compound & case & theory & remark & result \\
\hline
the gas-phase reaction Mg(iBu)Cl → MgCl + iBu & - & PBE0-D3(BJ) & - & r(Mg-C), leaving ligand, reactant geometry 2.088 Å; total Wiberg-Mayer bond order to the dissociating ligand 0.56; relaxed force constant (1/compliance constant) of the scissile bond 155 N/m; sum of Bader atomic charges over the leaving ligand in the reactant -0.72 e; non-ZPE-corrected dissociation energy to fragments in their unrelaxed geometries 277 kJ/mol \\
gas-phase reaction Mg(acac)2(CO) → Mg(acac)2 + CO & acac: acetylacetonato & PBE0-D3(BJ) & a ligand is only loosely held & r(Mg-C), leaving ligand, reactant geometry 2.943 Å; total Wiberg-Mayer bond order to the dissociating ligand 0.04; sum of Bader atomic charges over the leaving ligand in the reactant 0.00 e; non-ZPE-corrected dissociation energy to fragments in their unrelaxed geometries 17 kJ/mol \\